formula, system, functional, elevation of Ti relative to its starting height at an elapsed time of 64.12 fs [Å], elevation of Ti relative to its starting height at an elapsed time of 80.74 fs [Å], elevation of Ti relative to its starting height at an elapsed time of 97.58 fs [Å], elevation of Ti relative to its starting height at an elapsed time of 120.04 fs [Å], elevation of Ti relative to its starting height at an elapsed time of 142.49 fs [Å], elevation of Ti relative to its starting height at an elapsed time of 167.75 fs [Å]
"initially bare TiN(100), then modified (N replaced by 2 O: 8.4 per nm²)", "recoil ejection of Ti from the surface, kick along the outward normal to the Ti atom, which has 4 Ti-O bonds to the surface and lies 0.61 Å below the highest atom, 0.71 nm² cell at 0 K, one trajectory after a recoil of 15.6 eV", r²SCAN molecular dynamics, 3.56, 4.07, 4.52, 5.06, 5.54, 6.04